Calculated properties

Calculations on gaseous RuH2(CO)2 (name: dicarbonyldihydridoruthenium) with binary-encounter-Bethe (BEB) theory on G0W0 levels//ωB97X-D3(BJ) (remark: not checked against measurements) yield a 70 eV total electron ionisation (EI) cross-section of 13.5 Å², a 100 eV total electron ionisation (EI) cross-section of 13.4 Å², a 200 eV total electron ionisation (EI) cross-section of 11.1 Å², a 500 eV total electron ionisation (EI) cross-section of 6.73 Å² and a 1000 eV total electron ionisation (EI) cross-section of 4.14 Å².
With binary-encounter-Bethe (BEB) theory on G0W0 levels//ωB97X-D3(BJ), we obtain for gaseous IrOBr3 (name: tribromooxoiridium) (remark: not checked against measurements) a 70 eV total electron ionisation (EI) cross-section of 19.4 Å², a 100 eV total electron ionisation (EI) cross-section of 18.6 Å², a 200 eV total electron ionisation (EI) cross-section of 14.5 Å², a 500 eV total electron ionisation (EI) cross-section of 8.41 Å² and a 1000 eV total electron ionisation (EI) cross-section of 5.07 Å².
Calculations on gaseous FeH2(CO) (name: carbonyldihydridoiron) with binary-encounter-Bethe (BEB) theory on G0W0 levels//ωB97X-D3(BJ) (remark: not checked against measurements; a ground state's spin is unsure) yield a 70 eV total electron ionisation (EI) cross-section of 7.49 Å², a 100 eV total electron ionisation (EI) cross-section of 7.57 Å², a 200 eV total electron ionisation (EI) cross-section of 6.53 Å², a 500 eV total electron ionisation (EI) cross-section of 4.19 Å² and a 1000 eV total electron ionisation (EI) cross-section of 2.66 Å².
Calculations on gaseous SiCl2I (name: dichloroiodosilyl radical) with binary-encounter-Bethe (BEB) theory on G0W0 levels//ωB97X-D3(BJ) (remark: not checked against measurements) yield a 70 eV total electron ionisation (EI) cross-section of 15.2 Å², a 100 eV total electron ionisation (EI) cross-section of 14.1 Å², a 200 eV total electron ionisation (EI) cross-section of 10.5 Å², a 500 eV total electron ionisation (EI) cross-section of 5.82 Å² and a 1000 eV total electron ionisation (EI) cross-section of 3.45 Å².